DFT results

1. titanium aluminide (110) (P4/mmm) contact on cadmium sulfide (110) (F-43m): r2SCAN+rVV10 with HSE06 band edges (remark: this method failed a lab check: a barrier's change between two metals on one substrate) Schottky barrier height for electrons -0.122 eV, Schottky barrier height for holes 2.23 eV